DFT results

At the r2SCAN meta-GGA level, Cu₃Ag [Cmcm] shows a Drude plasma frequency of 8.31 eV, a Fermi-surface rms average of vF of 11.2 ×10⁵ m/s, a resistivity–mean free path product (ρλ) of 8.28 ×10⁻¹⁶ Ω m², a minimum plasma frequency of 8.01 eV, a highest plasma frequency ωp in any direction of 8.49 eV and a resistivity scaling figure of merit ρλ for the best axis of 8.01 ×10⁻¹⁶ Ω m².
At the r2SCAN meta-GGA level, YCo₄Sb₂ [P4₂/mnm] shows a Drude plasma frequency of 2.46 eV, a Fermi-surface rms average of vF of 2.84 ×10⁵ m/s, a resistivity–mean free path product (ρλ) of 30.3 ×10⁻¹⁶ Ω m², a minimum plasma frequency of 1.73 eV, a highest plasma frequency ωp in any direction of 3.50 eV and a resistivity scaling figure of merit ρλ for the best axis of 15.6 ×10⁻¹⁶ Ω m².
At the r2SCAN meta-GGA level, Th₂Ag [I4/mcm] shows a Drude plasma frequency of 4.04 eV, a Fermi-surface rms average of vF of 3.72 ×10⁵ m/s, a resistivity–mean free path product (ρλ) of 12.4 ×10⁻¹⁶ Ω m², a minimum plasma frequency of 3.55 eV, a highest plasma frequency ωp in any direction of 4.87 eV and a resistivity scaling figure of merit ρλ for the best axis of 9.54 ×10⁻¹⁶ Ω m².
At the r2SCAN meta-GGA level, La₃CuAg₃ [Imm2] shows a Drude plasma frequency of 2.93 eV, a Fermi-surface rms average of vF of 3.34 ×10⁵ m/s, a resistivity–mean free path product (ρλ) of 20.5 ×10⁻¹⁶ Ω m², a minimum plasma frequency of 2.57 eV, a highest plasma frequency ωp in any direction of 3.32 eV and a resistivity scaling figure of merit ρλ for the best axis of 16.7 ×10⁻¹⁶ Ω m².
At the r2SCAN meta-GGA level, Ti₆Co₅Ir [Immm] shows a Drude plasma frequency of 3.49 eV, a Fermi-surface rms average of vF of 3.27 ×10⁵ m/s, a resistivity–mean free path product (ρλ) of 14.2 ×10⁻¹⁶ Ω m², a minimum plasma frequency of 3.32 eV, a highest plasma frequency ωp in any direction of 3.68 eV and a resistivity scaling figure of merit ρλ for the best axis of 12.5 ×10⁻¹⁶ Ω m².
At the r2SCAN meta-GGA level, Ni₅Ga₄Al [P4/mmm] shows a Drude plasma frequency of 6.95 eV, a Fermi-surface rms average of vF of 7.40 ×10⁵ m/s, a resistivity–mean free path product (ρλ) of 7.67 ×10⁻¹⁶ Ω m², a minimum plasma frequency of 6.69 eV, a highest plasma frequency ωp in any direction of 7.07 eV and a resistivity scaling figure of merit ρλ for the best axis of 7.41 ×10⁻¹⁶ Ω m².
At the r2SCAN meta-GGA level, Ca₂Rh₃As₂ [C2/m] shows a Drude plasma frequency of 3.23 eV, a Fermi-surface rms average of vF of 3.48 ×10⁵ m/s, a resistivity–mean free path product (ρλ) of 18.9 ×10⁻¹⁶ Ω m², a minimum plasma frequency of 1.98 eV, a highest plasma frequency ωp in any direction of 4.04 eV and a resistivity scaling figure of merit ρλ for the best axis of 12.6 ×10⁻¹⁶ Ω m².
According to r2SCAN meta-GGA, MoNiP₂ [Pnma] has a Drude plasma frequency of 2.93 eV, a Fermi-surface rms average of vF of 3.43 ×10⁵ m/s, a resistivity–mean free path product (ρλ) of 20.9 ×10⁻¹⁶ Ω m², a minimum plasma frequency of 2.09 eV, a highest plasma frequency ωp in any direction of 3.51 eV and a resistivity scaling figure of merit ρλ for the best axis of 14.4 ×10⁻¹⁶ Ω m².
At the r2SCAN meta-GGA level, Ti5Pd6Sn [Immm] shows a Drude plasma frequency of 2.89 eV, a Fermi-surface rms average of vF of 2.61 ×10⁵ m/s, a resistivity–mean free path product (ρλ) of 17.2 ×10⁻¹⁶ Ω m², a minimum plasma frequency of 2.64 eV, a highest plasma frequency ωp in any direction of 3.11 eV and a resistivity scaling figure of merit ρλ for the best axis of 16.0 ×10⁻¹⁶ Ω m².
According to r2SCAN meta-GGA, Cu₄InP₁₀ [R3m] has a Drude plasma frequency of 2.21 eV, a Fermi-surface rms average of vF of 3.13 ×10⁵ m/s, a resistivity–mean free path product (ρλ) of 37.1 ×10⁻¹⁶ Ω m², a minimum plasma frequency of 1.99 eV, a highest plasma frequency ωp in any direction of 2.32 eV and a resistivity scaling figure of merit ρλ for the best axis of 35.7 ×10⁻¹⁶ Ω m².
At the r2SCAN meta-GGA level, Ni3InSn5 [C2/m] shows a Drude plasma frequency of 4.66 eV, a Fermi-surface rms average of vF of 8.04 ×10⁵ m/s, a resistivity–mean free path product (ρλ) of 19.3 ×10⁻¹⁶ Ω m², a minimum plasma frequency of 4.05 eV, a highest plasma frequency ωp in any direction of 5.54 eV and a resistivity scaling figure of merit ρλ for the best axis of 14.3 ×10⁻¹⁶ Ω m².
According to r²SCAN+rVV10, TeSe [Cmcm] has a Drude plasma frequency of 8.93 eV, a Fermi-surface rms average of vF of 12.4 ×10⁵ m/s, a resistivity–mean free path product (ρλ) of 8.09 ×10⁻¹⁶ Ω m², a minimum plasma frequency of 7.92 eV, a highest plasma frequency ωp in any direction of 10.52 eV and a resistivity scaling figure of merit ρλ for the best axis of 6.46 ×10⁻¹⁶ Ω m².
At the r2SCAN meta-GGA level, Y₃Mg₃Rh₂Ga [P-62m] shows a Drude plasma frequency of 3.41 eV, a Fermi-surface rms average of vF of 4.05 ×10⁵ m/s, a resistivity–mean free path product (ρλ) of 18.4 ×10⁻¹⁶ Ω m², a minimum plasma frequency of 2.75 eV, a highest plasma frequency ωp in any direction of 4.44 eV and a resistivity scaling figure of merit ρλ for the best axis of 10.4 ×10⁻¹⁶ Ω m².
According to r2SCAN meta-GGA, Ba2Au3Al5 [Ibam] has a Drude plasma frequency of 3.66 eV, a Fermi-surface rms average of vF of 4.86 ×10⁵ m/s, a resistivity–mean free path product (ρλ) of 19.4 ×10⁻¹⁶ Ω m², a minimum plasma frequency of 3.21 eV, a highest plasma frequency ωp in any direction of 3.95 eV and a resistivity scaling figure of merit ρλ for the best axis of 16.8 ×10⁻¹⁶ Ω m².
According to r2SCAN meta-GGA, La2Ru2Cu [C2/c] has a Drude plasma frequency of 2.28 eV, a Fermi-surface rms average of vF of 2.65 ×10⁵ m/s, a resistivity–mean free path product (ρλ) of 28.1 ×10⁻¹⁶ Ω m², a minimum plasma frequency of 1.46 eV, a highest plasma frequency ωp in any direction of 2.92 eV and a resistivity scaling figure of merit ρλ for the best axis of 18.2 ×10⁻¹⁶ Ω m².
According to r2SCAN meta-GGA, Sr₂MgZn₃ [Fmmm] has a Drude plasma frequency of 4.59 eV, a Fermi-surface rms average of vF of 5.30 ×10⁵ m/s, a resistivity–mean free path product (ρλ) of 13.8 ×10⁻¹⁶ Ω m², a minimum plasma frequency of 4.19 eV, a highest plasma frequency ωp in any direction of 4.87 eV and a resistivity scaling figure of merit ρλ for the best axis of 12.7 ×10⁻¹⁶ Ω m².